Calculated properties

Na₃EuF₇ (Cm, no. 8); DFT (r2SCAN); electron density of states mass: 6.2 m_e; effective density of conduction states at 300 K: 3.8e+20 per cm³; distance to the next conduction band of its spin: 0.26 eV; distance to the conduction bottom of the other spin: 3.85 eV; hole mass: 5.7 m_e; hole density of states mass: 6.8 m_e
Zn₂AsCl (I4̄2d, no. 122); DFT (r2SCAN); electron density of states mass: 0.17 m_e; effective density of conduction states at 300 K: 1.8e+18 per cm³; distance to the next conduction band: 1.54 eV; hole mass: 1.9 m_e; hole density of states mass: 5.4 m_e; effective density of valence states at 300 K: 3.2e+20 per cm³
NbO(PO4) (Pna21); DFT (r2SCAN); electron density of states mass: 3.8 m_e; effective density of conduction states at 300 K: 1.8e+20 per cm³; distance to the next conduction band: 0.00 eV; hole mass: 3.0 m_e; hole density of states mass: 6.4 m_e; effective density of valence states at 300 K: 4.1e+20 per cm³
C₄H₅FO₂ (P2₁/c, no. 14); r²SCAN+rVV10; electron density of states mass: 3.2 m_e; effective density of conduction states at 300 K: 1.5e+20 per cm³; distance to the next conduction band: 0.00 eV; hole mass: 7.6 m_e; hole density of states mass: 13 m_e; effective density of valence states at 300 K: 1.1e+21 per cm³
W₂SeS₃ (P6̄m2, no. 187); r²SCAN+rVV10; electron density of states mass: 2.2 m_e; effective density of conduction states at 300 K: 8.1e+19 per cm³; distance to the next conduction band: 0.00 eV; hole mass: 0.74 m_e; hole density of states mass: 0.77 m_e; effective density of valence states at 300 K: 1.7e+19 per cm³
CsPbErBr₆ (P312, no. 149); r²SCAN+rVV10; electron density of states mass: 2.1 m_e; effective density of conduction states at 300 K: 7.8e+19 per cm³; distance to the next conduction band: 0.13 eV; hole mass: 6.0 m_e; hole density of states mass: 6.0 m_e; effective density of valence states at 300 K: 3.7e+20 per cm³
CsTl₂Br₂Cl (I4/mmm, no. 139); r²SCAN+rVV10; electron density of states mass: 2.2 m_e; effective density of conduction states at 300 K: 8e+19 per cm³; distance to the next conduction band: 0.01 eV; hole mass: 0.70 m_e; hole density of states mass: 1.9 m_e; effective density of valence states at 300 K: 6.7e+19 per cm³
Ba(PF6)Cl (R3m); DFT (r2SCAN); electron density of states mass: 0.64 m_e; effective density of conduction states at 300 K: 1.3e+19 per cm³; distance to the next conduction band: 1.03 eV; hole density of states mass: 33 m_e; effective density of valence states at 300 K: 4.8e+21 per cm³; distance to the next valence band: 0.28 eV
CoSc7Cl12 (R-3); DFT (r2SCAN); electron density of states mass: 16 m_e; effective density of conduction states at 300 K: 1.6e+21 per cm³; distance to the next conduction band: 0.04 eV; hole mass: 3.8 m_e; hole density of states mass: 9.0 m_e; effective density of valence states at 300 K: 6.8e+20 per cm³
K₂HgTiO₄ (C2, no. 5); DFT (r2SCAN); electron density of states mass: 1.1 m_e; effective density of conduction states at 300 K: 2.7e+19 per cm³; distance to the next conduction band: 1.74 eV; hole mass: 2.0 m_e; hole density of states mass: 3.7 m_e; effective density of valence states at 300 K: 1.8e+20 per cm³
Ac₂FeSnO₆ (P2₁/c, no. 14); r²SCAN+U; electron density of states mass: 0.39 m_e; effective density of conduction states at 300 K: 6e+18 per cm³; distance to the next conduction band of its spin: 0.82 eV; hole mass: 8.4 m_e; hole density of states mass: 8.6 m_e; effective density of valence states at 300 K: 6.3e+20 per cm³
KIn₂AcBr₆ (R3, no. 146); r²SCAN+rVV10; electron density of states mass: 3.8 m_e; effective density of conduction states at 300 K: 1.9e+20 per cm³; distance to the next conduction band: 0.14 eV; hole mass: 3.1 m_e; hole density of states mass: 4.0 m_e; effective density of valence states at 300 K: 2e+20 per cm³
LiAgCuF₆ (C2/c, no. 15); DFT (r2SCAN); electron density of states mass: 7.3 m_e; effective density of conduction states at 300 K: 5e+20 per cm³; distance to the next conduction band of its spin: 0.08 eV; hole mass: 4.5 m_e; hole density of states mass: 3.6 m_e; effective density of valence states at 300 K: 1.7e+20 per cm³
PuHO (P4/nmm, no. 129); DFT (r2SCAN); electron density of states mass: 4.3 m_e; effective density of conduction states at 300 K: 2.2e+20 per cm³; distance to the next conduction band of its spin: 0.16 eV; hole mass: 2.3 m_e; hole density of states mass: 5.5 m_e; effective density of valence states at 300 K: 3.2e+20 per cm³
PuCl₄F (I4/m, no. 87); r²SCAN+rVV10; electron density of states mass: 33 m_e; effective density of conduction states at 300 K: 4.7e+21 per cm³; distance to the next conduction band of its spin: 0.19 eV; hole mass: 6.6 m_e; hole density of states mass: 11 m_e; effective density of valence states at 300 K: 9e+20 per cm³
NaLiAg₂I₄ (I4̄, no. 82); r²SCAN+rVV10; electron density of states mass: 0.30 m_e; effective density of conduction states at 300 K: 4.2e+18 per cm³; distance to the next conduction band: 1.35 eV; hole mass: 1.7 m_e; hole density of states mass: 4.1 m_e; effective density of valence states at 300 K: 2.1e+20 per cm³
strontium monoaluminate (Ama2, no. 40); DFT (r2SCAN); electron density of states mass: 0.46 m_e; effective density of conduction states at 300 K: 7.8e+18 per cm³; distance to the next conduction band: 1.70 eV; hole mass: 3.1 m_e; hole density of states mass: 4.8 m_e; effective density of valence states at 300 K: 2.7e+20 per cm³
SrAgScTe₃ (Pnma, no. 62); r²SCAN+rVV10; electron density of states mass: 1.2 m_e; effective density of conduction states at 300 K: 3.4e+19 per cm³; distance to the next conduction band: 0.00 eV; hole mass: 0.41 m_e; hole density of states mass: 0.53 m_e; effective density of valence states at 300 K: 9.6e+18 per cm³
Y₂MnScS₆ (P2₁/c, no. 14); DFT (r2SCAN); electron density of states mass: 4.0 m_e; effective density of conduction states at 300 K: 2e+20 per cm³; distance to the next conduction band of its spin: 0.00 eV; hole mass: 4.3 m_e; hole density of states mass: 6.1 m_e; effective density of valence states at 300 K: 3.8e+20 per cm³
Mg₄VN₄ (P1̄, no. 2); DFT (r2SCAN); electron density of states mass: 7.1 m_e; effective density of conduction states at 300 K: 4.7e+20 per cm³; distance to the next conduction band of its spin: 0.01 eV; hole mass: 3.5 m_e; hole density of states mass: 6.6 m_e; effective density of valence states at 300 K: 4.2e+20 per cm³
K₂Li₂TeSe (P4mm, no. 99); r²SCAN+rVV10; electron density of states mass: 0.30 m_e; effective density of conduction states at 300 K: 4.1e+18 per cm³; distance to the next conduction band: 0.81 eV; hole mass: 1.1 m_e; hole density of states mass: 4.9 m_e; effective density of valence states at 300 K: 2.7e+20 per cm³
Na3NiGa2O6 (C2/m); r²SCAN+U; electron density of states mass: 13 m_e; effective density of conduction states at 300 K: 1.2e+21 per cm³; distance to the next conduction band of its spin: 1.59 eV; hole mass: 17 m_e; hole density of states mass: 10 m_e; effective density of valence states at 300 K: 7.9e+20 per cm³
NaMoSbO₅ (P2₁/c, no. 14); DFT (r2SCAN); electron density of states mass: 7.7 m_e; effective density of conduction states at 300 K: 5.4e+20 per cm³; distance to the next conduction band: 0.00 eV; hole mass: 6.7 m_e; hole density of states mass: 7.1 m_e; effective density of valence states at 300 K: 4.7e+20 per cm³
Ra₂CaTe₃ (P3̄m1, no. 164); r²SCAN+rVV10; electron density of states mass: 0.98 m_e; effective density of conduction states at 300 K: 2.4e+19 per cm³; distance to the next conduction band: 1.22 eV; hole mass: 0.69 m_e; hole density of states mass: 0.66 m_e; effective density of valence states at 300 K: 1.3e+19 per cm³
Sr6AsP3 (P21/c); r²SCAN+rVV10; electron density of states mass: 0.24 m_e; effective density of conduction states at 300 K: 2.9e+18 per cm³; distance to the next conduction band: 0.44 eV; hole mass: 3.0 m_e; hole density of states mass: 4.4 m_e; effective density of valence states at 300 K: 2.3e+20 per cm³
LuGeO₃Cl (C2/m, no. 12); DFT (r2SCAN); electron density of states mass: 0.50 m_e; effective density of conduction states at 300 K: 8.9e+18 per cm³; distance to the next conduction band: 0.78 eV; hole mass: 2.7 m_e; hole density of states mass: 4.6 m_e; effective density of valence states at 300 K: 2.5e+20 per cm³
KAg2(SeO3)2 (P-1); DFT (r2SCAN); electron density of states mass: 12 m_e; effective density of conduction states at 300 K: 1e+21 per cm³; distance to the next conduction band of its spin: 3.35 eV; hole mass: 2.6 m_e; hole density of states mass: 5.7 m_e; effective density of valence states at 300 K: 3.4e+20 per cm³
C₁₆H₁₃N₃O (Pc, no. 7); r²SCAN+rVV10; electron density of states mass: 3.1 m_e; effective density of conduction states at 300 K: 1.4e+20 per cm³; distance to the next conduction band: 0.00 eV; hole mass: 13 m_e; hole density of states mass: 8.4 m_e; effective density of valence states at 300 K: 6.1e+20 per cm³
Na₆CdI₈ (Fm3̄m, no. 225); r²SCAN+rVV10; electron density of states mass: 0.44 m_e; effective density of conduction states at 300 K: 7.4e+18 per cm³; distance to the next conduction band: 1.71 eV; hole mass: 3.6 m_e; hole density of states mass: 10 m_e; effective density of valence states at 300 K: 7.9e+20 per cm³
ZrW2O8 (C2/m); r²SCAN+rVV10; electron density of states mass: 1.6 m_e; effective density of conduction states at 300 K: 5.3e+19 per cm³; distance to the next conduction band: 0.04 eV; hole mass: 2.3 m_e; hole density of states mass: 3.6 m_e; effective density of valence states at 300 K: 1.7e+20 per cm³
Rb3BiNp2Te6 (C2/m); r²SCAN+rVV10; electron density of states mass: 6.1 m_e; effective density of conduction states at 300 K: 3.8e+20 per cm³; distance to the next conduction band of its spin: 0.00 eV; hole mass: 11 m_e; hole density of states mass: 7.2 m_e; effective density of valence states at 300 K: 4.8e+20 per cm³
Cs₃AcO₃ (Imma, no. 74); r²SCAN+rVV10; electron density of states mass: 0.43 m_e; effective density of conduction states at 300 K: 7.1e+18 per cm³; distance to the next conduction band: 0.65 eV; hole mass: 1.6 m_e; hole density of states mass: 2.1 m_e; effective density of valence states at 300 K: 7.6e+19 per cm³